Computed values

Calculations on Na2ScInBr6 (space group R3) with DFT (PBEsol) (remark: without LO-TO splitting) yield a maximum zone-center phonon frequency (no LO-TO splitting) of 230 cm^-1.
Calculations on cubic Tl2KGaF6 (space group Fm-3m) with DD-r²SCANH yield a computed minimum direct band gap of 7.660 eV.
Calculations on monoclinic Nb6Pt3CuNi2 (space group C2/m) with PET-OMAD-S (machine-learned potential) (remark: without LO-TO splitting) yield a maximum zone-center phonon frequency (no LO-TO splitting) of 256 cm^-1.
Calculations on hexagonal YZrZn6 (space group P-6m2) with MACE-MPA-0 (machine-learned potential) yield a lowest zone-centre optic mode frequency (negative when imaginary) of 50.89 cm^-1.
With DFT (r2SCAN), we obtain for LiTeF6 (space group Fm-3m) a computed energy gap of 0.00 eV.
With SevenNet-0 (machine-learned potential), we obtain for monoclinic Cu2ZnGeTe3S (space group Cm) a bulk modulus B of 52 GPa.
With DFT (PBEsol), we obtain for trigonal CsRbLiAlH6 (space group P3m1) an orientationally averaged effective hole mass (harmonic average) of 0.967 m_e, a Voigt–Reuss–Hill shear modulus of 13.49 GPa, an aggregate Young's modulus Y (VRH) of 32.94 GPa, a largest normal-mode wavenumber at the simulation cell's Brillouin-zone center of 1438 cm^-1, a mixing energy relative to Rb2LiAlH6 and Cs2LiAlH6 in the P-3m1 structure of 2.922 meV per atom and an isotropic Poisson ratio (VRH) of 0.220.
Calculations on NbPt (space group Amm2) with OFR2 yield an enthalpy of formation of -0.52 eV atom⁻¹.
With r²SCAN+SOC, we obtain for monoclinic SrH2PbO2BrCl (space group Cm) (uniaxial strain ∥ [100]: +1%) a computed energy gap of 3.38 eV.
Calculations on tetragonal ordered HfRhAs0.5P0.5 (space group P-4m2) with DFT (r2SCAN) yield a density of 10.34 g/cc, an average nearest-neighbour interatomic distance of 2.587 angstrom, a lattice parameter a of 4.234 angstrom, a unit-cell edge length c of 5.990 angstrom and an average distance from the Hf site to its 4 nearest neighbors of 2.593 angstrom.
Calculations on tetragonal In5Ga2As7 (space group I-4m2) with PET-OMAD-S (machine-learned potential) yield a Voigt–Reuss–Hill shear modulus of 26.38 GPa, an aggregate Young's modulus Y (VRH) of 68.14 GPa, an elastic constant C11 of 94.73 GPa, an elastic constant C12 of 24.10 GPa, an elastic constant C13 of 43.60 GPa and an elastic constant C33 of 77.68 GPa.
With rVV10, we obtain for monoclinic ordered ZrS0.5Te1.5 (space group Cm) (remark: doubtful: it relaxed to a cell whose proportions differ from the given one's by over 8%) a cell volume per atom of 29.8 Å3/atom.